SrCdAsI (space group R-3m), -1% biaxial strain in the (0001) plane by rVV10 -> V/N 32.7 Å^3/atom
ordered Ta$_{0.75}$Nb$_{0.25}$W (space group P4/mmm) by LDA -> V/N 16.3 Å^3/atom